Computed values

Task: estimate the optB88-vdW//r2SCAN+rVV10 result for the reaction N-H* + MoOCl4 → N-MoCl4(OH)* on TiN(111) surface with 1 ML of NH at the lattice positions of the next N layer (simulation cell cross-section 0.93 nm²) (remark: r2SCAN+rVV10 missed its lab check on barriers; crowded by its periodic images; the adsorbed molecule is an ion).
Answer: ETS − EIS, with the adsorbed state as initial state (IS) 1.49 eV

Q: What does r2SCAN+rVV10 give for the reaction N-H* + MoO2Cl2 → N-MoO2Cl* + HCl on (001)-oriented monoclinic HfO2 with an aminated surface of 3.8 NH2 bridges and 3.8 OH bridges per nm² (simulation cell cross-section 1.06 nm²) (remark: this method missed its lab check on barriers; a higher saddle may lie on the way; the slab has a lower form)?
A: The ETS − EIS, with the adsorbed state as initial state (IS) is 1.07 eV and the ΔETS (vs. separated reactants) is -0.85 eV.

Q: What does HSE06-D3(BJ)//r2SCAN+rVV10 give for the reaction Ru(cymene)(chd·H)* + H2 → RuH(cymene)(chd·H)* + H* (with that H on an atom that held the fragment) on hydroxylated monoclinic ZrO2(-111), with 4.5 bridging OH per nm², carrying the product of O-H* + Ru(cymene)(chd) → O-Ru(cymene)(chd·H)* (simulation cell cross-section 1.33 nm²) (remark: not checked against measurements; a lower path may exist)?
A: The ETS − EIS, with the adsorbed state as initial state (IS) is 0.83 eV and the ΔETS (vs. separated reactants) is 0.69 eV.

Q: What does optB88-vdW//r2SCAN+rVV10 give for the reaction Ge-H* + SiCl4 → Ge-Cl* + SiHCl3 on Si0.5Ge0.5(100)-(2×1) with the dangling bond of each dimer atom saturated by one H (simulation cell cross-section 1.22 nm²) (remark: r2SCAN+rVV10 missed its lab check on barriers; one random arrangement of the alloy)?
A: The ETS − EIS, with the adsorbed state as initial state (IS) is 1.36 eV and the ΔETS (vs. separated reactants) is 0.93 eV.

Q: What does optB88-vdW//r2SCAN+rVV10 give for the reaction Mo(NtBu)2(NMe2)2 → Mo(NtBu)2(NMe2)* + NMe2* (Mo(NtBu)2(NMe2)2 = bis(tert-butylimido)bis(dimethylamido)molybdenum) on wz-CoO(0001) with 5.7 bridging OH nm⁻², as a model of the native oxide on cobalt (simulation cell cross-section 1.40 nm²) (remark: r2SCAN+rVV10 missed its lab check on barriers; a lower path may exist; this method nearly closes the oxide's gap)?
A: The ETS − EIS, with the adsorbed state as initial state (IS) is 0.83 eV and the ΔETS (vs. separated reactants) is -0.99 eV.

Task: estimate the rev-vdW-DF2//r2SCAN+rVV10 result for the reaction MoCl5 → MoCl4* + Cl* (opening one of the surface's Si-O bonds) on (101) surface of α-cristobalite SiO2 at a coverage of 4.9 OCH3 nm⁻² (simulation cell cross-section 1.63 nm²) (remark: r2SCAN+rVV10 missed its lab check on barriers; a lower path may exist).
Answer: ETS − EIS, with the adsorbed state as initial state (IS) 2.92 eV and ΔETS (vs. separated reactants) 2.30 eV

Task: estimate the rev-vdW-DF2//r2SCAN+rVV10 result for the reaction O-H* + Ru(cymene)(chd) → O-Ru(cymene)(chd·H)* (Ru(cymene)(chd) = (1,3-cyclohexadiene)(p-cymene)ruthenium) on amorphous MoO3 with 4.1 OH per nm² (a model of molybdenum's native oxide) (1.46 nm² cell) (remark: r2SCAN+rVV10 missed its lab check on barriers; a lower path may exist; from a constrained structure, not a true saddle; one patch of a glass that a learned potential made).
Answer: ETS − EIS, with the adsorbed state as initial state (IS) 1.16 eV and ΔETS (vs. separated reactants) -0.44 eV

Task: estimate the r2SCAN+rVV10 result for the reaction Hf(NMe2)4 → C8H23HfN4* + H* (by C-H scission; Hf(NMe2)4 = tetrakis(dimethylamido)hafnium) on Ru(0001), with a full layer of H in fcc hollows (1.01 nm² cell) (remark: this method missed its lab check on barriers; from a constrained structure, not a true saddle).
Answer: ETS − EIS, with the adsorbed state as initial state (IS) 1.19 eV and ΔETS (vs. separated reactants) 0.02 eV

Q: What does optB88-vdW//r2SCAN+rVV10 give for the reaction Si(NCO)4 → SiC4N4O4* (in which the surface's Si-N bond parts) on a-Si3N4 with an areal density of 4.3 per nm² for NH2 and 4.3 per nm² for NH (simulation cell cross-section 1.16 nm²) (remark: r2SCAN+rVV10 missed its lab check on barriers; its edge-sharing tetrahedra may be unusually reactive; one patch of a glass that a learned potential made; the adsorbed and transition states count from slightly different forms of the surface; the reference surface relaxed to a lower form; the slab has a lower form; the surface rearranged as it relaxed)?
A: The ETS − EIS, with the adsorbed state as initial state (IS) is 0.77 eV.

Task: estimate the rev-vdW-DF2//r2SCAN+rVV10 result for the reaction O-H* + MoO2(acac)2 → O-MoO2(acac)* + Hacac (MoO2(acac)2 = bis(acetylacetonato)dioxomolybdenum) at a full inhibitor layer of acetic acid (bound by AcOH + OH* → C2H3O2* + H2O; 5.4 per nm²) on amorphous Al2O3 with 7.2 OH per 100 Å² of surface (simulation cell cross-section 1.11 nm²) (remark: not checked against measurements; crowded by its periodic images; one patch of a glass that a learned potential made; the inhibitors move aside, over an unknown barrier; the reference layer relaxed to a lower form; the slab has a lower form).
Answer: ETS − EIS, with the adsorbed state as initial state (IS) 2.74 eV

Task: estimate the ωB97M-V//r2SCAN+rVV10 result for the reaction O-H* + MoF6 → O-MoF5* + HF on OH/H2O-terminated GaN(0001), with OH on 3/4 and H2O on 1/4 of the topmost Ga atoms (simulation cell cross-section 1.05 nm²) (remark: r2SCAN+rVV10 missed its lab check on barriers; a higher saddle may lie on the way; includes a surface proton's move; the polar slab has an unscreened field; the slab has a lower form).
Answer: ETS − EIS, with the adsorbed state as initial state (IS) 0.59 eV

Task: estimate the r2SCAN+rVV10 result for the reaction Ru(cymene)(chd) → C16H21Ru* + H* (by C-H scission; Ru(cymene)(chd) = (1,3-cyclohexadiene)(p-cymene)ruthenium) on bare Mo(110) slab (simulation cell cross-section 1.12 nm²) (remark: this method missed its lab check on barriers; crowded by its periodic images; the adsorbed molecule has a nearly broken bond).
Answer: ETS − EIS, with the adsorbed state as initial state (IS) 1.83 eV

Task: estimate the HSE06-D3(BJ)//r2SCAN+rVV10 result for the reaction Ru(C6H6)(chd·H)* + H2 → Ru(chd·H)(H2)* + C6H6 (with the co-reactant's H-H bond parted) on Si(100)-(2×1), with one H on each dimer atom, carrying the product of Si-H* + Ru(C6H6)(chd) → Si-Ru(C6H6)(chd·H)* (1.18 nm² cell) (remark: not checked against measurements; a higher saddle may lie on the way; a lower path may exist).
Answer: ETS − EIS, with the adsorbed state as initial state (IS) 1.03 eV and ΔETS (vs. separated reactants) 0.93 eV

Q: What does optB88-vdW//r2SCAN+rVV10 give for the reaction Hf(NMe2)4 → C8H23HfN4* + H* (by C-H scission; Hf(NMe2)4 = tetrakis(dimethylamido)hafnium) on bare RuO2(110) (1.18 nm² cell) (remark: r2SCAN+rVV10 missed its lab check on barriers; its electronic state is in doubt; r2SCAN+rVV10's magnetism here may be an artefact)?
A: The ETS − EIS, with the adsorbed state as initial state (IS) is 0.05 eV and the ΔETS (vs. separated reactants) is -4.38 eV.

Q: What does HSE06-D3(BJ)//r2SCAN+rVV10 give for the reaction WF5* + H2 → WHF4* + HF on model native oxide of copper, Cu2O(100) with 5.6 bridging OH per nm², holding the surface product of O-H* + WF6 → O-WF5* + HF (simulation cell cross-section 1.43 nm²) (remark: not checked against measurements; the path was followed in a higher electronic state)?
A: The ETS − EIS, with the adsorbed state as initial state (IS) is 1.60 eV, the ΔETS (vs. separated reactants) is 1.49 eV, the final-state energy with products adsorbed, relative to reactants at infinite separation is 1.33 eV and the desorption energy of the gaseous by-product is 0.13 eV.

Q: What does optB88-vdW//r2SCAN+rVV10 give for the reaction C2H5S* → C2H4 + SH* at a full inhibitor layer of diethyl disulfide (bound by Et2S2 → 2 C2H5S*; 2.7 per nm²) on bare W(110) (1.48 nm² cell) (remark: r2SCAN+rVV10 missed its lab check on layers' densities and losses)?
A: The ΔE‡ is 1.57 eV and the largest barrier from a minimum on the path itself is 2.09 eV.